## wurtzite AlN with Mg on 8.33% of the cation sites and Zr on 8.33% of the cation sites, stress-free, one quasi-random Al40Mg4Zr4N48 cell, single domain
r2SCAN+rVV10 results
remark: not checked against measurements
stiffness tensor element c11: 353 GPa
stiffness tensor element c12: 142 GPa
stiffness tensor element c13: 116 GPa
stiffness tensor element c33: 304 GPa
stiffness tensor element c44: 107 GPa

## polar orthorhombic (Pca21) Hf0.5Zr0.5O2 with V on 6.25% of the cation sites and N on 3.12% of the anion sites, stress-free, one quasi-random Hf15Zr15V2O62N2 cell, single domain, axis 1 the long one and 3 along the polarization as counted from fluorite
r2SCAN+rVV10 results
remark: not checked against measurements
stiffness tensor element c11: 320 GPa
stiffness tensor element c22: 379 GPa
stiffness tensor element c33: 377 GPa
stiffness tensor element c23: 122 GPa
stiffness tensor element c13: 91 GPa
stiffness tensor element c12: 120 GPa